Calculated properties

When SnTe in #194 (initialized in the wurtzite phase) is calculated with r2SCAN meta-GGA, the density is 5.065 g/cm³, the mean distance to the nearest neighbour is 3.111 Å, the lattice constant a is 5.388 Å, the lattice constant c is 6.423 Å and the shortest distance from Sn to another atom is 3.111 Å. Experiment gives SnTe (Fm-3m) a density of 6.445 g/cm³ (single crystal, 300 K).